Calculated properties

According to r2SCAN, an O atom (bonded to 3 Ga; 2.57 Å from the defect) at an O vacancy holding two H (charge 0; as two H on metals; the missing O was bonded to 3 Ga; nearest metals Ga at 1.6 Å, Ga at 2.1 Å, Ga at 2.8 Å, Ga at 2.9 Å and Zn at 3.3 Å) in amorphous InGaZnO4 generated with a cooling rate of 3 K/ps (remark: not checked against measurements; a learned potential made the glass; includes a lasting rearrangement of the glass; with the core hole its sign may differ) has an O 1s binding energy shift without final-state effects, relative to the O average in the defect-free film of 0.07 eV and an initial-state chemical shift of the O 1s XPS binding energy from the same atom's defect-free value of -0.14 eV.